In2AsSb (space group Pmc21) / r²SCAN / formation energy per atom -0.3 eV atom⁻¹
W₁₀GeSi₅ (space group C2), substitutional Ga impurity at the Si site (next to 2 Ge and 8 W), 1/10 substitution / HSE06 / density of states within about 0.4 eV of the Fermi energy 0.409 states/eV per atom
La3AuAl3Si2 (space group P-62m), (10-10) surface, 18.7 Å film / PBEsol / WF 2.5 eV
Mg₂ZnO₃ (space group P3̄m1), neutral O vacancy defect (next to 6 Mg), periodic cell with 24 atoms / r2SCAN0 / calculated widest band gap in the vicinity of the Fermi level 3.098 eV / calculated gap between the highest occupied and lowest unoccupied levels 3.098 eV
V₂IrTe₆ (space group C2/m) / r²SCAN / density of states within about 0.2 eV of the Fermi energy 0.384 states/eV per atom / spin polarisation of the electronic states near the Fermi level 33.96 % / largest on-site spin moment 2.019 μ_B
InGa₂P₃ (space group C2/m), (100)-oriented surface, thickness t = 6.0 Å / r2SCAN+D3(BJ) / IP 4.8 eV
Y5InSe4 (space group I4/m), (001) surface, 8.7 Å film / PBEsol / density of states within about 0.2 eV of the Fermi energy 0.442 states/eV per atom
ScBiSb2Te6 (space group Cm), neutral Sb vacancy (site 1 of 2), 30-atom cell, from the pure elements / r2SCAN+D3(BJ) / defect formation energy 1.8 eV
Co2AlGe (space group P4/mmm), neutral Al-on-Co antisite, 32-atom cell / PBEsol / density of states within about 0.4 eV of the Fermi energy 0.595 states/eV per atom
Ir₂HgO₆ (space group P3̄1m), neutral Hg-on-Ir antisite, supercell size: 27 atoms, reference: pure elements / PBEsol (remark: doubtful) / defect formation energy 3.2 eV
FeGa₂Al₆ (space group P6̄2m), (101̄0)-oriented surface, thickness t = 18.2 Å / PBEsol+DMFT / long-time d-shell moment in the paramagnet (maximum over sites) 0.460 μ_B / max. instantaneous d moment 1.655 μ_B / QP mass enhancement 1.491
Cu₂CdGeS₄ (space group I4̄2m), (100)-oriented surface, thickness t = 5.5 Å / SG4 (remark: doubtful: it includes the strain energy of another functional's geometry) / E_surf 0.7 J m-2
Zn₃CdHg₂S₆ (space group P1) / r²SCAN / bulk elastic modulus 68 GPa
Co₃CuAl₂ (space group P3m1), (112̄0)-oriented surface, thickness t = 7.8 Å / PBEsol / calculated band gap 0.0 eV
Mg₃BN₃ (space group P4/mmm), substitutional Mn impurity at the B site, 1/8 substitution / r²SCAN (remark: doubtful: differences from other cells or methods may come from unequal k-meshes, smearings or other settings) / largest on-site spin moment 1.087 μ_B
InSbSeTe₂ (space group R3̄m), 2D sheet, N = 2 layers / r2SCAN+D3(BJ) / IP 4.9 eV